[transition-state theory on rev-vdW-DF2//r2SCAN+rVV10] ZrO2(001) (monoclinic, clean surface), etch step *OH + *OH → *O + H2O(g) (H2O forming from OH and a neighbouring OH; once the site has reacted with 2 HF), 1.07 nm² cell (remark: not checked against measurements; the initial surface may have a lower form; the products lie above the transition state; the surface is metastable, as it has a lower form): log₁₀[k(25 °C)/s⁻¹] for the barrier-crossing step = -3.1, log₁₀[k(250 °C)/s⁻¹] for the barrier-crossing step = 3.9, log₁₀[k(600 °C)/s⁻¹] for the barrier-crossing step = 7.6
[transition-state theory on r2SCAN+rVV10] Si0.5Ge0.5(100)-(2×1), with one H on each dimer atom, reaction Si-H* + AlCl3 → Si-AlCl2* + HCl (ligand exchange on a hydrogen-ended surface), 1.22 nm² cell (remark: not checked against measurements; one random arrangement of the alloy; the products lie above the transition state): log10 k (s⁻¹) for barrier crossing from the adsorbed state, 300 °C = 0.8, log10 k (s⁻¹) for barrier crossing from the adsorbed state, 400 °C = 2.6
[transition-state theory on r2SCAN+rVV10] unpassivated TiN(100) surface, reaction GaEt3 → GaEt2* + Et* (dissociative adsorption), 1.16 nm² cell (remark: this method missed its lab check on barriers; a structure isn't fully relaxed): log10 k (s⁻¹) for barrier crossing from the adsorbed state, 100 °C = 2.5, log10 k (s⁻¹) for barrier crossing from the adsorbed state, 200 °C = 4.6, log10 k (s⁻¹) for barrier crossing from the adsorbed state, 300 °C = 6.1, log10 k (s⁻¹) for barrier crossing from the adsorbed state, 400 °C = 7.1
[transition-state theory on rev-vdW-DF2//r2SCAN+rVV10] clean Ge(001)-2×1, reaction P(SiH3)3(g) → P(SiH3)2* + SiH3* (dissociative adsorption; the two halves go to facing atoms of two dimer rows) at whichever two nearby dimer atoms give the lowest path (bare Ge and bare Ge), 2.56 nm² cell (remark: r2SCAN+rVV10 missed its lab check on barriers): log10 k (s⁻¹) for barrier crossing from the adsorbed state, 300 °C = 9.0, log10 k (s⁻¹) for barrier crossing from the adsorbed state, 400 °C = 9.4, log10 k (s⁻¹) for barrier crossing from the adsorbed state, 500 °C = 9.7
[transition-state theory on rev-vdW-DF2//r2SCAN+rVV10] bare RuO2(110), reaction ZnEt2 → ZnEt* + Et* (dissociative adsorption), 1.18 nm² cell (remark: r2SCAN+rVV10 missed its lab check on barriers; a lower path may exist; its electronic state is in doubt; r2SCAN+rVV10's magnetism here may be an artefact): log10 k (s⁻¹) for barrier crossing from the adsorbed state, 100 °C = 9.1, log10 k (s⁻¹) for barrier crossing from the adsorbed state, 200 °C = 9.7, log10 k (s⁻¹) for barrier crossing from the adsorbed state, 300 °C = 10.0, log10 k (s⁻¹) for barrier crossing from the adsorbed state, 400 °C = 10.3
[transition-state theory on HSE06-D3(BJ)//r2SCAN+rVV10 with a ωB97M-V cluster correction] otherwise H-covered diamond(110), reaction NH2* → NH* + H* (decomposition of an adsorbed fragment; the group's H moves to a surface C atom that is bonded to its site) at two bonded surface atoms (C-NH2 and bare C), 1.07 nm² cell (remark: r2SCAN+rVV10 missed its lab check on barriers): common logarithm of the barrier-crossing rate coefficient in s⁻¹ at 700 °C = 4.2, common logarithm of the barrier-crossing rate coefficient in s⁻¹ at 900 °C = 5.7, common logarithm of the barrier-crossing rate coefficient in s⁻¹ at 1100 °C = 6.8
[transition-state theory on HSE06-D3(BJ)//r2SCAN+rVV10] 4H-SiC(0001), with one H on each top Si atom, etch step (*C)SiH3 + *Si-H → *C-*Si + SiH4(g), where the two that stay were already bonded before the step (SiH4 leaving, with a neighbour's H; once the site has reacted with 2 H2), 0.98 nm² cell (remark: r2SCAN+rVV10 missed its lab check on barriers; on the hexagonally stacked one of this polytype's two terraces): log₁₀[k(25 °C)/s⁻¹] for the barrier-crossing step = -7.8, log₁₀[k(250 °C)/s⁻¹] for the barrier-crossing step = 1.4, log₁₀[k(600 °C)/s⁻¹] for the barrier-crossing step = 6.3
[transition-state theory on rev-vdW-DF2//r2SCAN+rVV10] amorphous Si2N2O with 1.7 × 10¹⁴ NH2/cm², 3.4 × 10¹⁴ OH/cm² and 3.4 × 10¹⁴ NH/cm², etch step (*O)Si(OH)3 + H2O(g) + H2O(g) → *OH + H2O(g) + Si(OH)4(g) (H2O breaking the last Si-O back bond, with a second H2O as the proton's relay; once the site has reacted with 2 H2O), at the Si that starts bonded to O at 1.62, O at 1.62, O at 1.63 and O at 1.63 Å, whose 1.62 Å bond breaks, 1.18 nm² cell (remark: r2SCAN+rVV10 missed its lab check on barriers; a higher saddle may lie on the way; its edge-sharing tetrahedra may be unusually reactive; one patch of a glass that a learned potential made; one site of one small amorphous model; the products lie above the transition state; the surface is metastable, as it has a lower form): log₁₀ of the surface reaction rate constant k (s⁻¹) from the adsorbed state at 25 °C = -4.7, log₁₀ of the surface reaction rate constant k (s⁻¹) from the adsorbed state at 250 °C = 1.7, log₁₀ of the surface reaction rate constant k (s⁻¹) from the adsorbed state at 600 °C = 5.1